First-principles data

According to LDA on PBEsol geometries, a random distribution of Ti on the Si sublattice of TiSi (Pnma) (12.0 per 100 lattice sites, i.e. 24% of the Si sublattice, ferromagnetic initialization) (remark: the lattice partly rebuilt itself on relaxing; a cell changed shape, which a film might not allow; relaxed without spin) has an average local moment magnitude of 0.00 μ_B and a largest local magnetic moment magnitude of 0.00 μ_B.
At the LDA on PBEsol geometries level, randomly placed Ti vacancies in Ti5Si3 (P63/mcm) (6.2 per 100 lattice sites, or 10% of the Ti sites, begun with parallel moments) (remark: relaxed without spin) shows an average local moment magnitude of 0.00 μ_B and a largest local magnetic moment magnitude of 0.00 μ_B.
At the LDA on PBEsol geometries level, randomly located oxygen interstitial defects (O_i) in Co₂Si (Pnma) (3.1 defects per 100 lattice sites, initialized ferromagnetically) (remark: any ferromagnetism of this host is weak, and may not be real) shows an average local moment magnitude of 0.20 μ_B and a largest local magnetic moment magnitude of 0.78 μ_B.